{"compound": "one extra Ag atom in 7% F fluorosilicate glass (SiOF)", "system": "in the +1 charge state, mean over the most stable site of each cell", "method": "r2SCAN", "remark": "the glass is a bond-switching model", "Bader charge of Ag [e]": 0.79, "total spin magnetic moment [μB]": 0.0}